Simulation summary

## MnIr₃ (P6₃/mmc)
vdW-DF2 results
remark: not the ground state
DOS within ~0.4 eV of E_F: 1.219 states/eV per atom
spin polarization P close to the Fermi level: 45.39 %
largest atomic spin magnetic moment: 2.467 Bohr magnetons

## MoNiB2, (001) film, about 13 Å thick (on the ordered crystal's own axes)
PBEsol results
lattice parameter along the a axis: 3.102 angstrom
b-axis lattice constant: 5.270 angstrom
nearest-neighbor distance averaged over all atoms: 1.972 angstrom
geometric thickness (center to center of the outermost atoms): 12.37 angstrom

## GeS₂ (germanium disulfide) (P4₂/nmc), W at the Ge position (W_Ge), substituted fraction x = 1/8
PET-OMat-S+D3(BJ) (machine-learned potential) results
energy of substitution: 0.67 eV

## Ge₁₀Si₃C₃ (P3m1), neutral vacancy on the Ge sublattice (V_Ge) (site 3 of 10), vs. pure elements, 48 atoms/cell
PBEsol results
remark: doubtful: a label or description may not fit the structure that was computed
formation enthalpy: -0.28 eV

## Pt₄SSe₇ (P3m1), neutral H interstitial defect (Hᵢ), vs. pure elements, 36 atoms/cell
r2SCAN+D3(BJ)-ATM results
formation enthalpy: 0.75 eV

## (112̄0) RaSnF₆ surface (R3̄), 3.8 Å slab
PBEsol results
surface energy σ: 0.24 J/m2

## V₂Ni₁₃ (P1̄)
PET-OMat-S (machine-learned potential) results
heat of formation: -0.12 eV/atom

## Ca₄PtBiO (I4mm), N at the O position (N_O), substituted fraction x = 1/5
HSE06 results
DOS within ~0.4 eV of E_F: 0.266 states/eV per atom

## MgTa₄Rh₅ (P4/mmm)
r2SCAN results
heat of formation: -0.51 eV/atom

## (100) FeCo₂Pt surface (I4̄m2), 3.6 Å slab
HSE06 results
WF: 4.29 eV

## Sc₃In₂Se₆, (010) slab, ~12 Å thick, indexed on the ordered crystal's axes
PBEsol results
lattice parameter along the a axis: 6.658 angstrom
b-axis lattice constant: 7.429 angstrom
nearest-neighbor distance averaged over all atoms: 2.659 angstrom
geometric thickness (center to center of the outermost atoms): 9.978 angstrom

## Cu₂HfS₂Se (C2/m)
SevenNet-0 (machine-learned potential) results
heat of formation: -0.84 eV/atom